hydroxylated monoclinic ZrO2(-111), with 4.5 bridging OH per nm², surface Zr atom (bonded to 6 O, and to N of the adsorbate; 1.4 Å below the adsorbate-free surface's top heavy atom; one of 2 alike) beside intact adsorbed Ti(NMe2)4, coverage 0.75 per nm² | r2SCAN+rVV10 (remark: a bond of the surface opens) | smallest bonded Zr–O distance 2.02 Å | largest bond length d(Zr–O) 2.36 Å | Zr–N bond length to the adsorbate 2.38 Å